{"compound": "Ir(111) (clean surface)", "system": "surface Ir atom (bonded to 9 Ir, and to Cl and Si of the adsorbate; level with the adsorbate-free surface's top heavy atom) beside reacted SiH2Cl2 (split into Cl2Si (on Ir) and 2 × H (on Ir)), coverage 0.98 per nm²", "method": "RPBE ΔSCF on r2SCAN+rVV10 geometries", "remark": "its lab check passed, but had no case like this; other products may be lower", "iridium 4f7/2 electron binding energy below the Fermi level after calibration against a single experimental peak [eV]": 60.45, "ΔEB(Ir 4f7/2) relative to the substrate line [eV]": -0.36}